Computed values

DFT-r2SCAN predicts that AlCu5 (C2/m) has a second-order elastic constant C44 of 97.7 GPa, a second-order elastic constant C55 of 47.5 GPa, a second-order elastic constant C66 of 97.3 GPa, a second-order elastic constant C15 of 33.0 GPa, a second-order elastic constant C25 of -0.2 GPa and a second-order elastic constant C35 of -33.8 GPa.